The (111) face of B2 ScPt was studied in PBEsol, where its work function equals 3.6 eV.
Within r²SCAN, the (112) face of TiCuSiAs (P4/nmm, tetragonal) is found to have a work function of 4.6 eV.
Within r²SCAN, the (110) face of Heusler Fe2TiSi (spin-restricted) is found to have a work function of 4.4 eV.
Within r²SCAN, the (101) face of Ti2Mo2C3 (C2/m, monoclinic) is found to have a work function of 4.1 eV.